Computed values

## TiNb4In (space group No. 65), (151) surface plane
DFT-r2SCAN results
γ_surf: 2.14 J m⁻²

## tantalum pentoxide (space group No. 5), (111) surface plane
DFT-r2SCAN results
remark: perhaps lowered by a distortion
γ_surf: 0.36 J m⁻²

## Li2NiO3 (space group C2/m), (131) surface, no spin
r²SCAN+U results
γ_surf: 1.22 J m⁻²

## Sc4RhIn (space group F-43m), (100) surface
DFT-PBEsol results
γ_surf: 1.52 J m⁻²

## SrPd8Cu4 (space group No. 139), (112) surface plane
DFT-r2SCAN results
γ_surf: 1.56 J m⁻²

## cesium difluorophosphate (space group No. 62), (211) surface plane
DFT-r2SCAN results
γ_surf: 0.14 J m⁻²

## Cd5Te4S (space group No. 156), (11-20) surface plane
r²SCAN+rVV10 results
γ_surf: 0.32 J m⁻²

## Ti6ON2 (space group No. 58), (110) surface plane
DFT-r2SCAN results
γ_surf: 2.43 J m⁻²

## CoAl2 (space group No. 227), (100) surface plane, spin-restricted
DFT-r2SCAN results
γ_surf: 1.90 J m⁻²

## Ag2ZnSiO4 (space group Pc), (010) surface
r²SCAN+rVV10 results
γ_surf: 0.82 J m⁻²

## Fe3C (space group P6322), (20-21) surface
DFT-r2SCAN results
γ_surf: 2.26 J m⁻²

## Mg2CoZn3 (space group R-3m), (21-31) surface
DFT-r2SCAN results
γ_surf: 1.31 J m⁻²

## NaLaSe4 (space group P4/nbm), (001) surface
r²SCAN+rVV10 results
γ_surf: 0.43 J m⁻²

## double perovskite cesium sodium bismuth chloride, (110) surface plane
r²SCAN+rVV10 results
remark: may be polar
γ_surf: 0.79 J m⁻²

## Mn3CrSe6 (space group No. 148), (0001) surface plane
DFT-r2SCAN results
γ_surf: 0.47 J m⁻²

## strontium selenogallate (space group No. 66), (011) surface plane
r²SCAN+rVV10 results
γ_surf: 0.37 J m⁻²